Computed values

Formula  Symmetry  System  Functional  Remark  Result
TaNa₃S₄  I4̄2m  -  HSE06 hybrid DFT  -  calculated energy gap 3.78 eV
AlPd₂Mn  P4/mmm  -  EV93  not the ground state  magnetization M 1.05 μB/atom
Pt₃SSe₂Te₃  P3m1  -  r²SCAN+rVV10  -  a 3.869 Å; unit cell dimension c 15.79 Å; mass per unit volume 9.392 g cm⁻³; average nearest-neighbor distance ⟨d_NN⟩ 2.582 Å
Co₅Y₂As₂  P4/mmm  on the lattice of Y2Co5P2  DFT (PBEsol)  -  D(E) averaged from about 0.2 eV below to about 0.2 eV above E_F 0.719 states/eV per atom; spin polarization near the Fermi level -19.20 %; max. atomic spin moment m_s 0.441 μ_B; magnetocrystalline anisotropy energy E_MCA (positive favors an easy axis) -0.021 meV per atom; magnetocrystalline anisotropy energy density (positive for an easy axis) -0.244 MJ/m³; local orbital moment on the most magnetic species 0.009 μ_B
Mg2ScNi9  R-3m  -  PET-OMat-S (machine-learned potential)  -  atomic volume 12.9 Å3/atom
BaGeAs₂O₈  C2/m  -  LC-ωPBE  -  calculated energy gap 10.69 eV
Rb2SCl4Br2  I4/mmm  -  HLE16  -  calculated lowest direct bandgap 2.394 eV
BiGa₂MnO₈  Cmmm  -  optB86b-vdW+U  -  D(E) averaged from about 0.4 eV below to about 0.4 eV above E_F 0.312 states/eV per atom; spin polarization near the Fermi level 64.30 %; max. atomic spin moment m_s 2.926 μ_B
Cu₃FeC₆N₆  P3̄1m  -  HSE06 hybrid DFT  doubtful: the run may have ended in a false, metastable or unconverged electronic or spin state  calculated energy gap 0.00 eV
InAl4As4Sb  R3m  +0.5% biaxial strain in the (0001) plane  DFT (PBEsol)  -  effective mass of electrons 0.07 mₑ
In3Ga2P4As  I-4m2  at 6 GPa  HSE06 hybrid DFT  -  atomic volume 22.3 Å3/atom
ε-SnAg₃  -  +4.5% shear strain between [010] and [001]  HSE06 hybrid DFT  -  D(E) averaged from about 0.2 eV below to about 0.2 eV above E_F 0.228 states/eV per atom; elastic strain energy 3.294 meV per atom; shearing stress 1.146 GPa